{"compound": "beryllium interstitial in amorphous Ta50C25N25", "system": "relaxed from the largest voids, mean over sites", "method": "PBEsol on r2SCAN geometries", "remark": "not checked against measurements; a learned potential made the glass; the glass settled further at some sites; an estimate, as the glass settled further at some sites", "heat of solution relative to bulk Be [eV]": -0.43}
{"compound": "wurtzite Al0.67Sc0.33N(0001) capacitor with short-circuited Pt(111) electrodes", "system": "8 cation planes thick, ordered alloy with zigzag chains of the rarer cation, fcc Pt strained to fit the film, abrupt single-domain model, polarized from bottom to top, with one added H atom in the layer of cation plane 4 from the bottom, one per 55 Å², neutral cell, planes counted from the interface that the polarization points away from", "method": "r2SCAN+rVV10", "remark": "not checked against measurements", "LDOS at EF (cation plane 1) [per eV per cation]": 0.020, "LDOS at EF (cation plane 2) [per eV per cation]": 0.0036, "LDOS at EF (cation plane 3) [per eV per cation]": 0.00049, "LDOS at EF (cation plane 4) [per eV per cation]": 9.8e-05, "LDOS at EF (cation plane 5) [per eV per cation]": 0.00026, "LDOS at EF (cation plane 6) [per eV per cation]": 0.00059}
{"compound": "4H-silicon carbide", "system": "(F_C–Mg_Si) defect complex, 4H polytype, charge -1, on the C site with 4 Si at 1.89 Å and the Si site with 4 C at 1.89 to 1.90 Å, atom: C with 3 Si at 1.81 to 1.82 Å and 1 Mg at 2.06 Å, 2.1 Å from the defect", "method": "PBEsol ΔSCF on r2SCAN geometries", "remark": "such values missed their lab check", "C 1s binding energy shift with respect to the corresponding site in the pristine bulk [eV]": -1.54, "C 1s binding energy minus its site-averaged value in the defect-free lattice [eV]": -1.52}
{"compound": "perovskite SrHfO3 with 1 Sr replaced by Zn in a supercell of 8 formula units", "system": "stress-free, space group Pm, pseudocubic axes a ≤ b ≤ c", "method": "DFT (LDA)", "remark": "not checked against measurements; includes local shifts around the defects", "avg. Hf polar shift ∥ a [Å]": 0.022, "average polar displacement of Hf along b [Å]": 0.000, "average polar displacement of Hf along c [Å]": 0.051, "ionic polarization calculated from formal charges [μC/cm2]": 14.0}